When a recoiling Si atom in Si3N4 (β-Si3N4 structure, bonded to 4 N, 182-atom cell at 0 K, kicked about 3° off [11-20], 25° from pointing at a bonded neighbour, on a line that passes 0.7 Å from the N atom 1.6 Å ahead, one trajectory after a recoil of 39.1 eV) is calculated with RPBE on r²SCAN geometries (remark: not checked against measurements), the stored defect energy after relaxation is 9.40 eV.